Calculated properties

ωB97M-V//ωB97X-D3(BJ) gives ClF4⁻ formation by gas-phase elimination of atomic F from ClF5⁻ (remark: not checked against measurements) an energy of dissociation at 0 K of 0.50 eV. RPBE//rev-vdW-DF2 gives Ta(NH)Br5 adsorbed on N-terminated ε-TaN(10-11) (remark: the same calculation in rev-vdW-DF2 missed its lab check; some starts fell apart, so it may be short-lived) a formation energy (reference phases: Ta(s), HBr(g), NH3(g), H2(g)) of -5.94 eV. r2SCAN+rVV10 gives the reaction Mo(MeCp)(CO)2(NO) → Mo(MeCp)(CO)(NO)* + CO (Mo(MeCp)(CO)2(NO) = dicarbonyl(methylcyclopentadienyl)(nitrosyl)molybdenum) on TiN(111), with a full layer of O in the places of the next N, and H on one O in three (0.93 nm² cell) (remark: this method missed its lab check on barriers) an E_a from the adsorbed state of 1.76 eV and a ΔE_TS (vs. separated reactants) of 0.84 eV. LAK + Boltzmann transport with a constant mean free path gives Zr3O in R32 (r2SCAN structure) (remark: the same calculation in r2SCAN missed its lab check; so anisotropic that a polycrystal's value can lie far from the mean) an ordinary low-field Hall coefficient R_H for B ∥ a at 295 K (negative for electrons) of -8.12 ×10⁻¹⁰ m³/C, a 295 K low-field ordinary Hall coefficient (B along c, electrons negative, holes positive) of -7.61 ×10⁻¹⁰ m³/C and a directionally averaged low-field Hall coefficient R_0 at T = 295 K of -7.95 ×10⁻¹⁰ m³/C. r2SCAN-D4//ωB97X-D3(BJ) gives cleavage of the OsCl2–Cl bond in gas-phase OsCl3 (remark: not checked against measurements) a bond dissociation energy at 0 K of 3.67 eV. HSE06 on r2SCAN geometries gives Sc-doped In2O3 (Ia-3, 6.25% of In sites substituted, 1.9×10²¹ cm⁻³) (neutral dopants periodically arranged on sites of symmetry 2 with 6-fold oxygen coordination, undoped lattice constants from r2SCAN, SOC omitted) (remark: not checked against measurements; another form is close in energy, and other methods may prefer it) a ΔE_V on doping (host-core aligned) of 0.003 eV, a spectral weight retained by the valence band edge of 92 %, a Sc character of the VBM of 0.1 %, an E_C(doped) − E_C(undoped) with the host cores aligned of 0.190 eV, a Bloch spectral weight of the CB edge of 97 % and a scandium character of the conduction band edge of 1.2 %. r2SCAN+rVV10 gives the reaction Si-H + H2O → Si-OH + H2 of one molecule with one Si-H bond in a-SiC:H (42 at.% H, Si40C44H60) (scissile bond 1.49 Å, one site picked for low product energy, Si reaction center bound to 1 H and 3 C, departing H bound to 1 Si) (remark: this method missed its lab check on reaction energies; the glass is a bond-switching model) a ΔG of reaction with the byproduct outgassed at 25 °C, 1 bar per gas of -1.08 eV, a ΔG of reaction with the byproduct outgassed at 400 °C, 1 bar per gas of -0.96 eV and a ΔG of reaction with the byproduct outgassed at 900 °C, 1 bar per gas of -0.86 eV. r²SCAN predicts that the B-Hf pair (B_Si–Hf_Si) in β-silicon nitride in P63/m, #176 (charge 0, C1 but nearly Cs symmetry, local vibrational mode: the 2nd highest of 3, in a phonon gap) (remark: its lab check passed, but had no case like this; may lie within the host's longitudinal optical band) has a ¹¹B→¹⁰B isotope shift of the harmonic frequency for the defect's B atom of 15.7 cm-1 and a ν_harm(¹⁵N) − ν_harm(¹⁴N) for substitution of one N at a distance of 1.58 Å from the defect B of -7.8 cm-1.